compound, symmetry, system, functional, valence band maximum below the vacuum level [eV]
ordered BeCd0.5Zn0.5Te1.5Se0.5, "Cm, #8", "(010) facet, 10.3 Å thick film", DFT (PBEsol), 5.5